DFT results

PBE gives berlinite AlPO4 in P3221 (at 15 GPa) a change in volume of -24.09 %.

In experiments on CuBr (F-43m), the band gap is 2.94 eV (cubic, 293 K). AM05 gives gamma-copper(I) bromide in No. 216 a calculated smallest direct gap of 0.493 eV.